Calculated properties

Task: estimate the HSE06 result for Cu3AgGa2Al2Te8 (C2).
Answer: mean atomic volume 28 Å³/atom

Q: What does MEAM (force field) give for FeCo4 (R-3m)?
A: The mean atomic volume is 11 Å³/atom.